Calculated properties

Compound, Symmetry, Theory, Result
Rb2LiBi, Cmcm, BEEF-vdW, formation energy per atom -0.42 eV atom⁻¹
GeTi3C3Sn, Amm2, PBEsol, ρ 4.863 g/cm^3; mean nearest-neighbour (NN) spacing 2.096 Å; unit cell dimension a 3.381 Å; lattice parameter b 7.256 Å; lattice parameter c 10.33 Å; average distance from the Ti site to its first coordination shell 2.027 Å